Task: estimate the PBE0-D3(BJ)//ωB97X-D3(BJ) result for the gas-phase dissociation BCl2I → BClI + Cl (remark: not checked against measurements).
Answer: BDE at 0 K 4.95 eV